First-principles data

When CH2CNC adsorbed on Rh(111) is calculated with rev-vdW-DF2, the shortest adsorbate-to-substrate C–Rh bond distance is 1.95 Å, the shortest adsorbate-to-substrate N–Rh bond distance is 2.23 Å, the d_max(C-N) within the adsorbate is 1.39 Å, the intramolecular C–C bond length of the adsorbed species is 1.45 Å and the carbon–hydrogen bond length in the adsorbate is 1.10 Å.